Computed values

[binary-encounter-Bethe (BEB) theory on G0W0 levels//ωB97X-D3(BJ)] gaseous InCl3(PH3), name: trichloro(phosphine)indium (remark: not checked against measurements): peak position of the electron-impact ionization cross section = 68 eV